Simulation summary

Crystal  System  Theory  Remark  Result
a Si vacancy near the interface of SiO2 on the polar faces of 4H-SiC  3.2 Å into the 4H-SiC from interface 1, the Si face, (0001), of 4H-SiC against SiO2, at a site bonded to 4 C  TASK  one site in one model; the defect moves or rebonds away from this site; the same calculation in HSE06 missed its lab check  effective correlation energy U (charge +1) 1.01 eV; effective correlation energy U (charge 0) -1.49 eV; effective correlation energy U (charge -1) 1.26 eV
interstitial O in loosely packed, low-density amorphous InGaZnO4 (5.53 g/cm³)  at a site where it rests at charge 0 as a peroxide ion, with O bonded to Ga at 1.86 Å, and O bonded to Zn at 2.12 Å, Zn at 2.14 Å, In at 2.22 Å  HSE06  a learned potential made the glass; not checked against measurements, and a related check on crystals missed; a single hole may be bound too weakly; one site in one model  effective correlation energy U -1.35 eV
an O vacancy near the interface of amorphous SiO2 on amorphous InGaZnO4 (model 2)  5.2 Å into the amorphous InGaZnO4 from interface 1, at a site bonded to 1 Ga + 1 In + 2 Zn  r2SCAN  one site in one model; a nearby site is lower; a lower state of another sort isn't counted; not converged with the cell's size; a lower structure may be missing; the same calculation in HSE06 missed its lab check  effective correlation energy U (charge +1) -1.03 eV
nitrogen-on-oxygen substitutional defect in amorphous indium-gallium-zinc oxide (In:Ga:Zn molar ratio of 2:3:1)  at an O site originally bonded to Ga at 1.86 Å, In at 2.05 Å, Ga at 2.23 Å  HSE06 (relaxed in HSE06)  a learned potential made the glass; not checked against measurements, and a related check on crystals missed; one site in one model; may include the glass's own relaxation  effective correlation energy U -0.54 eV
oxygen interstitial (O_i) in amorphous Ga2O3  where at net charge 0 the defect is a peroxide dumbbell, its two O ends bound to Ga at 1.95/1.97 Å and 1.91/2.03 Å respectively  HSE06  a learned potential made the glass; not checked against measurements, and a related check on crystals missed; a single hole may be bound too weakly; one site in one model  effective correlation energy U -0.53 eV
H interstitial near the Al2O3/Al0.25Ga0.75N(0001) interface  5.0 Å into amorphous Al2O3 from interface 1, Ga face (0001) of Al0.25Ga0.75N against Al2O3, bonded to 1 O at charge +1 and to 2 Al at charge -1  HSE06  one site in one model; the H stays a proton, with its electrons on the stack's own atoms; its depth differs with its charge; this method missed its lab check  effective correlation energy U (charge 0) -3.15 eV
near-interface Ga dangling bond backed by three As, Al2O3 on In0.5Ga0.5As(110)  0.8-Å depth in In0.5Ga0.5As relative to interface 2, where the lower (110) face of In0.5Ga0.5As meets Al2O3  HSE06  one site in one model; this method failed its lab check on Si and SiC  effective correlation energy U (charge 0) 0.01 eV
a Si vacancy near the interface of SiO2 on Si(110)  1.0 Å into the Si from interface 1, at a site bonded to 1 O + 3 Si  HSE06  one site in one model; includes a wider rearrangement of the stack; this method missed its lab check  effective correlation energy U (charge 0) 1.01 eV; effective correlation energy U (charge -1) 0.41 eV
N on O's site in amorphous In-Ga oxide (In:Ga = 1:1)  mean over sites  r2SCAN  a learned potential made the glass; not checked against measurements, and a related check on crystals missed; a single hole may be bound too weakly  effective correlation energy U -0.01 eV
N_O in amorphous Ga-Zn oxide (Ga:Zn = 1:2)  O site originally coordinated by Ga (1.85 Å) and three Zn (1.97, 2.02 and 2.12 Å)  HISS  a learned potential made the glass; not checked against measurements, and a related check on crystals missed; a single hole may be bound too weakly; one site in one model  effective correlation energy U 1.32 eV
Si DB (SiO2≡Si•) near the SiO2/strained Si0.75Ge0.25(110) interface (Si0.75Ge0.25 lattice-matched to Si)  at a depth of 1.4 Å in amorphous SiO2 from interface 1  HSE06  one site in one model; this method missed its lab check  effective correlation energy U (charge 0) 0.88 eV
+2 charged peroxide defect (self-trapped holes) in amorphous indium gallium zinc oxide (In:Ga:Zn = 5:1:6)  in a few-Å radius around an O site at the VB edge, original nearest neighbors Zn 1.87 Å, Zn 1.87 Å, Zn 1.93 Å  HSE06 (relaxed in HSE06)  a learned potential made the glass; not checked against measurements, and a related check on crystals missed; one site in one model  effective correlation energy U -0.83 eV